Within r²SCAN, the He_i defect in C1 P2 Ti6 (C2/m) is found to have an Eb of one added He atom of -2.77 eV, an excess volume of the cell with one added He atom over the pristine cell of 5.2 Å3 and a change in total cell magnetisation on addition of one helium atom of 0.00 μ_B.